First-principles data

PBEsol predicts that monoclinic ZrHf<sub>2</sub>GeSi<sub>2</sub>N<sub>8</sub> (space group C2, no. 5) (+2% strain along [010], no Poisson relaxation) has a mean NN distance of 1.816 angstrom, a shortest Si–X distance (X in the first shell) of 1.715 angstrom and a longest Si–X distance (X = first-shell neighbor) of 1.775 angstrom.
PET-OMAD-S (machine-learned potential) gives tetragonal HgCdSe<sub>2</sub> (space group P-4m2, no. 115) a single-crystal elastic constant C44 of 21.76 GPa, a ν<sub>H</sub> of 0.369, an aggregate compressional wave velocity V<sub>P</sub> of 3.196 km/s, a polycrystalline transverse sound velocity of 1.457 km/s and a Debye temperature from elastic constants of 160.2 K.